Within HSE06 at r²SCAN's lattice, a vacancy of Si next to interstitial O in β-Si3N4 (space group P63/m) (charge -3, Cs symmetry) (remark: the defect has a further local mode, which wasn't calculated) is found to have a bond length O-N (at the defect) of 1.318 Å.